First-principles data

| Crystal | Case | Method | Remark | Segregation energy at the most stable site, relative to the most stable site in bulk W (negative = bound) [eV] |
|---|---|---|---|---|
| Al-doped Σ5 (210)[001] symmetric tilt grain boundary in bcc W | number of solute atoms per unit GB area = 1.11 nm⁻² | r2SCAN | this method missed its lab check | -0.91 |